orthorhombic PtPdSi₂ (Pmn2₁, orthorhombic) by r2SCAN+rVV10 → DOS within ~0.2 eV of EF 0.252 states/eV per atom
(110) rock-salt scandium monosulfide surface, 9.1 Å film by optB86b-vdW → DOS within ~0.2 eV of EF 0.755 states/eV per atom
orthorhombic Ti₂AlAs (Imm2, orthorhombic) by PBE → DOS within ~0.2 eV of EF 0.887 states/eV per atom, mean Fermi velocity ⟨vF⟩ 2.363 10⁵ m/s
MnFeGaAs (P21) by LDA → DOS within ~0.2 eV of EF 0.747 states/eV per atom, spin polarization near the Fermi level -48.29 %, largest local spin magnetic moment μ_spin 1.759 μ_B